{"compound": "Hf4NiPt", "space_group": "I422", "method": "DFT (r2SCAN)", "electrons per atom (filled shells, Hf 5d)": 3.1, "band centre from the Fermi level (filled shells, Hf 5d) [eV]": -1.76, "electrons per atom (filled shells, Ni 3d)": 8.8, "band centre from the Fermi level (filled shells, Ni 3d) [eV]": -2.24, "electrons per atom (filled shells, Pt 5d)": 8.8, "band centre from the Fermi level (filled shells, Pt 5d) [eV]": -4.66}
{"compound": "Pb2SeI2", "space_group": "No. 166", "method": "r2SCAN+rVV10", "electrons per atom (filled shells, Pb 6s)": 2.0, "band centre from the valence band top (filled shells, Pb 6s) [eV]": -7.22, "electrons per atom (filled shells, Pb 6p)": 1.6, "electrons per atom (filled shells, Se 4p)": 4.6, "band centre from the valence band top (filled shells, Se 4p) [eV]": -1.96, "electrons per atom (filled shells, I 5p)": 5.2}
{"compound": "TlHgBr2F", "space_group": "No. 11", "method": "r2SCAN+rVV10", "electrons per atom (filled shells, Br 4p)": 5.5, "band centre from the valence band top (filled shells, Br 4p) [eV]": -1.83, "electrons per atom (filled shells, F 2p)": 5.6, "band centre from the valence band top (filled shells, F 2p) [eV]": -3.06}
{"compound": "La6Au3N2", "space_group": "No. 139", "method": "DFT (r2SCAN)", "electrons per atom (filled shells, La 5d)": 1.9, "band centre from the Fermi level (filled shells, La 5d) [eV]": -2.17, "electrons per atom (filled shells, La 4f)": 0.2, "band centre from the Fermi level (filled shells, La 4f) [eV]": -2.27, "electrons per atom (filled shells, Au 5d)": 9.5, "band centre from the Fermi level (filled shells, Au 5d) [eV]": -4.83}
{"compound": "Tl2PuSnS4", "space_group": "P2/m", "method": "r2SCAN+rVV10", "electrons per atom (filled shells, Tl 6s)": 1.9, "band centre from the Fermi level (filled shells, Tl 6s) [eV]": -4.92, "electrons per atom (filled shells, Tl 6p)": 0.9, "electrons per atom (filled shells, Pu 6d)": 2.3, "electrons per atom (filled shells, Pu 5f)": 5.2, "band centre from the Fermi level (filled shells, Pu 5f) [eV]": -1.73}
{"compound": "Fe7Co2", "space_group": "P-3m1", "method": "DFT (r2SCAN)", "electrons per atom (filled shells, Fe 3d)": 6.8, "band centre from the Fermi level (filled shells, Fe 3d) [eV]": -2.45, "electrons per atom (filled shells, Co 3d)": 7.8, "band centre from the Fermi level (filled shells, Co 3d) [eV]": -2.58}
{"compound": "C14H8N2O8", "space_group": "No. 2", "method": "r2SCAN+rVV10", "electrons per atom (filled shells, N 2p)": 3.5, "band centre from the valence band top (filled shells, N 2p) [eV]": -5.19}
{"compound": "BaAg6Te4", "space_group": "No. 8", "method": "r2SCAN+rVV10", "electrons per atom (filled shells, Te 5p)": 4.9, "band centre from the valence band top (filled shells, Te 5p) [eV]": -2.76}
{"compound": "Ni3CuZn4", "space_group": "No. 139", "method": "DFT (r2SCAN)", "electrons per atom (filled shells, Ni 3d)": 9.1, "band centre from the Fermi level (filled shells, Ni 3d) [eV]": -1.80, "electrons per atom (filled shells, Cu 3d)": 9.8, "band centre from the Fermi level (filled shells, Cu 3d) [eV]": -3.49, "electrons per atom (filled shells, Zn 3d)": 10, "band centre from the Fermi level (filled shells, Zn 3d) [eV]": -7.58}
{"compound": "Co3Ni2Ga3", "space_group": "No. 6", "method": "DFT (r2SCAN)", "electrons per atom (filled shells, Ga 4p)": 2.6, "band centre from the Fermi level (filled shells, Ga 4p) [eV]": -4.54}
{"compound": "Mn4Rh4Pt5", "space_group": "No. 87", "method": "DFT (r2SCAN)", "electrons per atom (filled shells, Mn 3d)": 5.5, "band centre from the Fermi level (filled shells, Mn 3d) [eV]": -3.05, "electrons per atom (filled shells, Rh 4d)": 8.3, "band centre from the Fermi level (filled shells, Rh 4d) [eV]": -2.67, "electrons per atom (filled shells, Pt 5d)": 9.0, "band centre from the Fermi level (filled shells, Pt 5d) [eV]": -3.64}
{"compound": "BaAgAu", "space_group": "No. 187", "method": "DFT (r2SCAN)", "electrons per atom (filled shells, Ba 5p)": 6.0, "band centre from the Fermi level (filled shells, Ba 5p) [eV]": -14.17, "electrons per atom (filled shells, Ag 4d)": 9.9, "band centre from the Fermi level (filled shells, Ag 4d) [eV]": -4.96, "electrons per atom (filled shells, Au 5d)": 9.8, "band centre from the Fermi level (filled shells, Au 5d) [eV]": -4.48}
{"compound": "AgCuScF6", "space_group": "No. 15", "method": "r2SCAN+U", "electrons per atom (filled shells, Ag 4d)": 9.9, "band centre from the valence band top (filled shells, Ag 4d) [eV]": -0.71, "electrons per atom (filled shells, Cu 3d)": 9.1, "band centre from the valence band top (filled shells, Cu 3d) [eV]": -4.21, "electrons per atom (filled shells, Sc 3d)": 1.0, "band centre from the valence band top (filled shells, Sc 3d) [eV]": -4.92}
{"compound": "V7Cr", "space_group": "No. 139", "method": "DFT (r2SCAN)", "electrons per atom (filled shells, V 3d)": 4.0, "band centre from the Fermi level (filled shells, V 3d) [eV]": -1.41, "electrons per atom (filled shells, Cr 3d)": 5.3, "band centre from the Fermi level (filled shells, Cr 3d) [eV]": -1.48}
{"compound": "BaTiS3", "space_group": "P21/m", "method": "r2SCAN+rVV10", "electrons per atom (filled shells, Ba 5p)": 6.0, "band centre from the valence band top (filled shells, Ba 5p) [eV]": -12.54, "electrons per atom (filled shells, Ti 3d)": 2.7, "electrons per atom (filled shells, S 3p)": 4.9, "band centre from the valence band top (filled shells, S 3p) [eV]": -2.24}
{"compound": "C8H12N6O4", "space_group": "No. 14", "method": "r2SCAN+rVV10", "electrons per atom (filled shells, C 2p)": 2.5, "band centre from the valence band top (filled shells, C 2p) [eV]": -4.68, "electrons per atom (filled shells, H 1s)": 0.6, "band centre from the valence band top (filled shells, H 1s) [eV]": -5.94, "electrons per atom (filled shells, O 2p)": 4.7, "band centre from the valence band top (filled shells, O 2p) [eV]": -3.12}
{"compound": "YbAl3AmO7", "space_group": "No. 35", "method": "DFT (r2SCAN)", "electrons per atom (filled shells, Yb 5d)": 0.9, "band centre from the Fermi level (filled shells, Yb 5d) [eV]": -5.61, "electrons per atom (filled shells, Yb 4f)": 13.4, "band centre from the Fermi level (filled shells, Yb 4f) [eV]": -0.99, "electrons per atom (filled shells, Al 3p)": 0.7, "band centre from the Fermi level (filled shells, Al 3p) [eV]": -6.43}
{"compound": "YBiGeO5", "space_group": "No. 61", "method": "DFT (r2SCAN)", "electrons per atom (filled shells, Ge 4s)": 0.5, "band centre from the valence band top (filled shells, Ge 4s) [eV]": -6.61, "electrons per atom (filled shells, Ge 4p)": 1.0, "band centre from the valence band top (filled shells, Ge 4p) [eV]": -3.80, "electrons per atom (filled shells, O 2p)": 5.0, "band centre from the valence band top (filled shells, O 2p) [eV]": -2.12}
{"compound": "Li4RhHfO6", "space_group": "No. 5", "method": "DFT (r2SCAN)", "electrons per atom (filled shells, Rh 4d)": 7.0, "band centre from the valence band top (filled shells, Rh 4d) [eV]": -3.41, "electrons per atom (filled shells, Hf 5d)": 1.8, "band centre from the valence band top (filled shells, Hf 5d) [eV]": -4.21, "electrons per atom (filled shells, O 2p)": 5.0, "band centre from the valence band top (filled shells, O 2p) [eV]": -3.19}
{"compound": "Sc2GaSn3", "space_group": "No. 141", "method": "DFT (r2SCAN)", "electrons per atom (filled shells, Sn 5s)": 1.4, "band centre from the Fermi level (filled shells, Sn 5s) [eV]": -7.23, "electrons per atom (filled shells, Sn 5p)": 2.7, "band centre from the Fermi level (filled shells, Sn 5p) [eV]": -2.87}
{"compound": "PbAcPuO6", "space_group": "No. 163", "method": "r2SCAN+U", "electrons per atom (filled shells, Pb 6s)": 1.8, "band centre from the valence band top (filled shells, Pb 6s) [eV]": -5.74, "electrons per atom (filled shells, Pb 6p)": 0.8, "band centre from the valence band top (filled shells, Pb 6p) [eV]": -3.08, "electrons per atom (filled shells, Ac 6d)": 1.0, "band centre from the valence band top (filled shells, Ac 6d) [eV]": -2.69}
{"compound": "Nb2V4Si3C3", "space_group": "C2/c", "method": "DFT (r2SCAN)", "electrons per atom (filled shells, C 2p)": 3.2, "band centre from the Fermi level (filled shells, C 2p) [eV]": -4.72}
{"compound": "C26H22Br2N2O2", "space_group": "P-1", "method": "r2SCAN+rVV10", "electrons per atom (filled shells, N 2p)": 2.9, "band centre from the valence band top (filled shells, N 2p) [eV]": -6.54, "electrons per atom (filled shells, Br 4p)": 5.7, "band centre from the valence band top (filled shells, Br 4p) [eV]": -0.44}
{"compound": "Ba4LuRe2O12", "space_group": "No. 166", "method": "DFT (r2SCAN)", "electrons per atom (filled shells, Ba 5p)": 5.9, "band centre from the Fermi level (filled shells, Ba 5p) [eV]": -13.13, "electrons per atom (filled shells, Lu 5d)": 1.3, "band centre from the Fermi level (filled shells, Lu 5d) [eV]": -4.84, "electrons per atom (filled shells, Lu 4f)": 14, "band centre from the Fermi level (filled shells, Lu 4f) [eV]": -3.97}
{"compound": "CsRbAgCl4", "space_group": "No. 63", "method": "r2SCAN+rVV10", "electrons per atom (filled shells, Cs 5p)": 6.0, "band centre from the Fermi level (filled shells, Cs 5p) [eV]": -6.80, "electrons per atom (filled shells, Rb 4p)": 6.0, "band centre from the Fermi level (filled shells, Rb 4p) [eV]": -9.61, "electrons per atom (filled shells, Ag 4d)": 9.5, "band centre from the Fermi level (filled shells, Ag 4d) [eV]": -3.47}
{"compound": "Ca2Cu3InGa4", "space_group": "No. 115", "method": "DFT (r2SCAN)", "electrons per atom (filled shells, Ga 4s)": 1.3, "band centre from the Fermi level (filled shells, Ga 4s) [eV]": -6.30, "electrons per atom (filled shells, Ga 4p)": 2.6, "band centre from the Fermi level (filled shells, Ga 4p) [eV]": -2.67}
{"compound": "TlCaI3", "space_group": "No. 63", "method": "r2SCAN+rVV10", "electrons per atom (filled shells, Tl 6s)": 2.0, "band centre from the valence band top (filled shells, Tl 6s) [eV]": -3.79, "electrons per atom (filled shells, Tl 6p)": 0.9, "electrons per atom (filled shells, I 5p)": 5.5, "band centre from the valence band top (filled shells, I 5p) [eV]": -1.32}
{"compound": "Cs3NpO2Cl4", "space_group": "No. 15", "method": "r2SCAN+U", "electrons per atom (filled shells, Cs 5p)": 6.0, "band centre from the valence band top (filled shells, Cs 5p) [eV]": -7.34, "electrons per atom (filled shells, Np 6d)": 1.6, "band centre from the valence band top (filled shells, Np 6d) [eV]": -3.41, "electrons per atom (filled shells, Np 5f)": 3.9, "band centre from the valence band top (filled shells, Np 5f) [eV]": -1.19}
{"compound": "Mn3Co4Sb", "space_group": "No. 139", "method": "DFT (r2SCAN)", "electrons per atom (filled shells, Mn 3d)": 5.7, "band centre from the Fermi level (filled shells, Mn 3d) [eV]": -2.13, "electrons per atom (filled shells, Co 3d)": 8.0, "band centre from the Fermi level (filled shells, Co 3d) [eV]": -1.76, "electrons per atom (filled shells, Sb 5s)": 1.5, "band centre from the Fermi level (filled shells, Sb 5s) [eV]": -10.95}
{"compound": "MnVF6", "space_group": "No. 2", "method": "r2SCAN+U", "electrons per atom (filled shells, Mn 3d)": 5.1, "band centre from the valence band top (filled shells, Mn 3d) [eV]": -1.77, "electrons per atom (filled shells, V 3d)": 2.7, "band centre from the valence band top (filled shells, V 3d) [eV]": -4.19, "electrons per atom (filled shells, F 2p)": 5.6, "band centre from the valence band top (filled shells, F 2p) [eV]": -4.43}
{"compound": "Pt4Sn12Bi", "space_group": "No. 204", "method": "DFT (r2SCAN)", "electrons per atom (filled shells, Bi 6s)": 1.9, "band centre from the Fermi level (filled shells, Bi 6s) [eV]": -10.99, "electrons per atom (filled shells, Bi 6p)": 2.8, "band centre from the Fermi level (filled shells, Bi 6p) [eV]": -2.70}
{"compound": "Ni6GeSe2", "space_group": "No. 107", "method": "DFT (r2SCAN)", "electrons per atom (filled shells, Se 4p)": 4.5, "band centre from the Fermi level (filled shells, Se 4p) [eV]": -5.22}